First-principles data

[transition-state theory on HSE06-D3(BJ)//r2SCAN+rVV10] otherwise H-covered 4H-SiC(000-1) with bilayer steps, reaction Br* + H* → HBr(g) (recombinative desorption) at two neighbouring atoms of a step's edge (Si-Br and Si-H), 2.62 nm² cell (remark: r2SCAN+rVV10 missed its lab check on barriers; a spin crossing wasn't calculated; the products lie above the transition state; the saddle may be that of another motion): log10(k/s⁻¹) at 1100 °C = 0.4, log10(k/s⁻¹) at 1350 °C = 2.7, log10(k/s⁻¹) at 1600 °C = 4.4
[transition-state theory on RPBE//r2SCAN+rVV10] Si(100)-(2×1), with one Cl on each dimer atom, etch step (*Si)SiCl3 → *SiCl + SiCl2(g) (SiCl2 leaving; once the site has reacted with 2 Cl2), 1.18 nm² cell (remark: r2SCAN+rVV10 missed its lab check on barriers; includes the strain of a crowded layer): log10(k/s⁻¹) for barrier crossing at 25 °C = 1.8, log10(k/s⁻¹) for barrier crossing at 250 °C = 6.6, log10(k/s⁻¹) for barrier crossing at 600 °C = 9.2
[transition-state theory on HSE06-D3(BJ)//r2SCAN+rVV10 with a ωB97M-V cluster correction] otherwise H-covered Ge(001)-2×1, reaction SiH3* + H* → SiH2* + H2(g) (elimination from an adsorbed fragment; the group's H leaves with the other site's H) at neighbouring atoms of two dimers in one row (Ge-SiH3 and Ge-H), 2.56 nm² cell (remark: not checked against measurements; may be too high, as the path was followed without spin): log10(k/s⁻¹) at 300 °C = -9.2, log10(k/s⁻¹) at 400 °C = -5.8, log10(k/s⁻¹) at 500 °C = -3.3
[transition-state theory on rev-vdW-DF2//r2SCAN+rVV10] hydroxylated wurtzite ZnO(0001) with 5.6 bridging OH/nm², reaction O-H* + O-GaMe2* → (O)2GaMe* + CH4 (later ligand exchange; following O-H* + GaMe3 → O-GaMe2* + CH4; the grafted Ga is bonded to one O and one OH of the surface), surface cell area 1.08 nm² (remark: r2SCAN+rVV10 missed its lab check on barriers; may be largely strain; the polar slab has an unscreened field): log10 of the rate constant in s⁻¹ from an intermediate at 100 °C = -1.2, log10 of the rate constant in s⁻¹ from an intermediate at 200 °C = 1.6, log10 of the rate constant in s⁻¹ from an intermediate at 300 °C = 3.5, log10 of the rate constant in s⁻¹ from an intermediate at 400 °C = 4.7
[transition-state theory on rev-vdW-DF2//r2SCAN+rVV10] α-cristobalite SiO2(101) with 4.9 single Si-OH groups per nm², reaction O-MoCl4* + H2O + H2O → O-MoCl3(OH)* + HCl + H2O (co-reactant's ligand exchange; following O-H* + MoCl5 → O-MoCl4* + HCl; the grafted Mo is bonded to one O of the surface), surface cell area 1.63 nm² (remark: r2SCAN+rVV10 missed its lab check on barriers; the products lie above the transition state; the saddle may be that of another motion): log10 of the rate constant in s⁻¹ from an intermediate at 100 °C = 3.3, log10 of the rate constant in s⁻¹ from an intermediate at 200 °C = 5.7, log10 of the rate constant in s⁻¹ from an intermediate at 300 °C = 7.2, log10 of the rate constant in s⁻¹ from an intermediate at 400 °C = 8.4
[transition-state theory on RPBE//r2SCAN+rVV10] W(110) with 8.0 F per nm² on its terrace, etch step *WO2 + *F → WO2F(g) (the W is an adatom, and takes F from the terrace), 1.13 nm² cell (remark: not checked against measurements; a higher saddle may lie on the way; the products lie above the transition state): log10(k/s⁻¹) for barrier crossing at 25 °C = -4.7, log10(k/s⁻¹) for barrier crossing at 250 °C = 2.8, log10(k/s⁻¹) for barrier crossing at 600 °C = 6.8
[transition-state theory on HSE06-D3(BJ)//r2SCAN+rVV10] aminated monoclinic HfO2(001), with 3.8 bridging NH2 and 3.8 bridging OH per nm², reaction N-H* + Hf(NMe2)4 → N-Hf(NMe2)3* + HNMe2 (first ligand exchange), surface cell area 1.06 nm² (remark: r2SCAN+rVV10 missed its lab check on barriers): log10(k/s⁻¹) from the adsorbed state at 100 °C = 5.8, log10(k/s⁻¹) from the adsorbed state at 200 °C = 7.2, log10(k/s⁻¹) from the adsorbed state at 300 °C = 8.2, log10(k/s⁻¹) from the adsorbed state at 400 °C = 8.9
[transition-state theory on r2SCAN+rVV10] Si(001)-(2×1) with all other surface sites capped by H, reaction SiHCl3(g) → SiCl3* + H* (dissociative adsorption; SiCl3 goes to the Si atom and H to the Ge atom) at the two atoms of one dimer (bare Si and bare Ge), surface cell area 2.36 nm² (remark: this method missed its lab check on barriers): log10(k/s⁻¹) from the adsorbed state at 800 °C = 9.1, log10(k/s⁻¹) from the adsorbed state at 1000 °C = 9.5
[transition-state theory on RPBE//r2SCAN+rVV10] fluorinated β-Ga2O3(010), with 11.6 F per nm², ligand transfer F* + AlCl(CH3)2 → Cl* + AlF(CH3)2, which hands Cl to a top Ga atom (originally bonded to 3 F and 2 O; already with 1 Cl in place of as many F), 1.37 nm² cell (remark: r2SCAN+rVV10 missed its lab check on barriers; a higher saddle may lie on the way; the products lie above the transition state; the surface is metastable, as it has a lower form): log10(k/s⁻¹) from the adsorbed state at 150 °C = 6.6, log10(k/s⁻¹) from the adsorbed state at 250 °C = 7.8, log10(k/s⁻¹) from the adsorbed state at 350 °C = 8.6
[transition-state theory on r2SCAN+rVV10] otherwise H-covered GaN(0001), reaction Mg(C5H5)2(g) + NH2* → NH(MgC5H5)* + C5H6(g) (exchange with a surface group; the two bonds swap partners) at a surface Ga atom, H on three top atoms in four, a neighbouring Ga bears H, 1.05 nm² cell (remark: not checked against measurements; the surface rearranged as it relaxed): log10 of the rate constant in s⁻¹ from an intermediate at 700 °C = 4.1, log10 of the rate constant in s⁻¹ from an intermediate at 900 °C = 5.8, log10 of the rate constant in s⁻¹ from an intermediate at 1100 °C = 7.0
[transition-state theory on HSE06-D3(BJ)//r2SCAN+rVV10] hydroxyl-terminated hexagonal La2O3(0001) with a surface OH density of 10.0 nm⁻², reaction O-H* + AlMe2(OiPr) → O-AlMe(OiPr)* + CH4 (first ligand exchange), surface cell area 1.20 nm² (remark: r2SCAN+rVV10 missed its lab check on barriers; a higher saddle may lie on the way): log10(k/s⁻¹) from the adsorbed state at 100 °C = 1.3, log10(k/s⁻¹) from the adsorbed state at 200 °C = 3.6, log10(k/s⁻¹) from the adsorbed state at 300 °C = 5.1, log10(k/s⁻¹) from the adsorbed state at 400 °C = 6.2
[transition-state theory on r2SCAN+rVV10] uncovered Rh(111) surface, reaction OH* → O* + H* (ligand's decomposition on a metal; following H2O → OH* + H), surface cell area 0.99 nm² (remark: r2SCAN+rVV10's magnetism here may be an artefact): log10(k/s⁻¹) at 100 °C = 0.2, log10(k/s⁻¹) at 200 °C = 3.0, log10(k/s⁻¹) at 300 °C = 4.8, log10(k/s⁻¹) at 400 °C = 6.1
[transition-state theory on HSE06-D3(BJ)//r2SCAN+rVV10] Si(001)-(2×1) with all other surface sites capped by H, reaction Cl* + H* → HCl(g) (recombinative desorption) at the two atoms of one dimer (Si-Cl and Sn-H), surface cell area 2.36 nm² (remark: r2SCAN+rVV10 missed its lab check on barriers; the products lie above the transition state): log10(k/s⁻¹) at 400 °C = -1.7, log10(k/s⁻¹) at 600 °C = 1.7, log10(k/s⁻¹) at 800 °C = 3.8, log10(k/s⁻¹) at 1000 °C = 5.3
[transition-state theory on rev-vdW-DF2//r2SCAN+rVV10] Ge(001)-(2×1) with all other surface sites capped by H, reaction Cl* + H* → HCl(g) (recombinative desorption) at the two atoms of one dimer (Ge-Cl and Sn-H), surface cell area 2.56 nm² (remark: r2SCAN+rVV10 missed its lab check on barriers; the products lie above the transition state): log10(k/s⁻¹) at 300 °C = 2.3, log10(k/s⁻¹) at 400 °C = 3.9, log10(k/s⁻¹) at 500 °C = 5.1
[transition-state theory on rev-vdW-DF2//r2SCAN+rVV10] Si3N4(0001) (β phase) covered by NH2 at 6.0 per nm² and NH at 6.0 per nm², etch step (*N)2(*NH)Si(NH2) + HF(g) + NH3(g) → (*N)(*NH)SiF(NH2) + *NH + NH3(g) (HF breaking the Si-N back bond (to *N), with NH3 as the proton's relay), surface unit cell of 1.50 nm² (remark: r2SCAN+rVV10 missed its lab check on barriers): log10(k/s⁻¹) from the adsorbed state at 25 °C = -16.7, log10(k/s⁻¹) from the adsorbed state at 250 °C = -4.3, log10(k/s⁻¹) from the adsorbed state at 600 °C = 2.3
[transition-state theory on RPBE//r2SCAN+rVV10] Cl-covered Mo(110) (3.6 Cl atoms per nm² on the terrace), etch step *MoCl3 + *Cl → MoCl4(g) (the Mo is an adatom, and takes Cl from the terrace), surface unit cell of 1.12 nm² (remark: not checked against measurements; the products lie above the transition state): log10(k/s⁻¹) for barrier crossing at 25 °C = 6.5, log10(k/s⁻¹) for barrier crossing at 250 °C = 9.4, log10(k/s⁻¹) for barrier crossing at 600 °C = 11.0
[transition-state theory on HSE06-D3(BJ)//r2SCAN+rVV10] clean Si(001)-2×1, with one Ga atom in the nearest like top site that isn't bonded to the site, reaction GeH4(g) → GeH3* + H* (dissociative adsorption) at the two atoms of one dimer (bare Si and bare Si), 2.36 nm² cell (remark: r2SCAN+rVV10 missed its lab check on barriers): log10(k/s⁻¹) from the adsorbed state at 800 °C = 9.7, log10(k/s⁻¹) from the adsorbed state at 1000 °C = 9.9
[transition-state theory on HSE06-D3(BJ)//r2SCAN+rVV10] otherwise clean GaAs(111)A-2×2, reaction H* + H* → H2(g) (recombinative desorption) at two bonded surface atoms (Ga-H and As-H), surface cell area 1.66 nm² (remark: r2SCAN+rVV10 missed its lab check on barriers; a higher saddle may lie on the way): log10(k/s⁻¹) at 400 °C = 3.5, log10(k/s⁻¹) at 550 °C = 5.3, log10(k/s⁻¹) at 700 °C = 6.5
[transition-state theory on r2SCAN+rVV10] clean Si0.75Ge0.25(001)-(2×1), coherently strained to the Si lattice constant (−1.0%), reaction AsH3(g) → AsH2* + H* (dissociative adsorption; AsH2 goes to the Si atom and H to the Ge atom) at the two atoms of one dimer (bare Si and bare Ge), surface cell area 2.36 nm² (remark: this method missed its lab check on barriers; one random arrangement of the alloy): log10(k/s⁻¹) from the adsorbed state at 800 °C = 9.6, log10(k/s⁻¹) from the adsorbed state at 1000 °C = 10.1
[transition-state theory on HSE06-D3(BJ)//r2SCAN+rVV10] clean monoclinic ZrO2(-111) surface, ligand transfer O* + SOCl2 → O-SOCl* + Cl*, which hands Cl to a top Zr atom (originally bonded to 6 O), surface unit cell of 1.33 nm² (remark: not checked against measurements; the ligand ends on another atom): log10(k/s⁻¹) from the adsorbed state at 150 °C = 11.5, log10(k/s⁻¹) from the adsorbed state at 250 °C = 11.7, log10(k/s⁻¹) from the adsorbed state at 350 °C = 11.8
[transition-state theory on RPBE//r2SCAN+rVV10] amorphous InGaZnO4 with 6.9 OH per nm², reaction O-H* + AlMe3 → O-AlMe2* + CH4 (first ligand exchange), 1.16 nm² cell (remark: r2SCAN+rVV10 missed its lab check on barriers; one patch of a glass that a learned potential made): log10(k/s⁻¹) from the adsorbed state at 100 °C = 7.2, log10(k/s⁻¹) from the adsorbed state at 200 °C = 8.3, log10(k/s⁻¹) from the adsorbed state at 300 °C = 9.1, log10(k/s⁻¹) from the adsorbed state at 400 °C = 9.6
[transition-state theory on RPBE//r2SCAN+rVV10] otherwise clean Si(001)-2×1 with one P atom in the nearest like top site not bonded to the site, reaction BH2* → BH* + H* (decomposition of an adsorbed fragment; the group's H moves to a surface Si atom that is three or more bonds from its site, and its B atom bonds to a surface Si atom that is two bonds from its site) at the two atoms of one dimer (Si-BH2 and Si-H), surface cell area 2.36 nm² (remark: r2SCAN+rVV10 missed its lab check on barriers; a bare dimer is flat rather than buckled in some state; its electronic state is in doubt; the surface rearranged as it relaxed): log10(k/s⁻¹) at 400 °C = 0.3, log10(k/s⁻¹) at 600 °C = 3.3, log10(k/s⁻¹) at 800 °C = 5.2, log10(k/s⁻¹) at 1000 °C = 6.5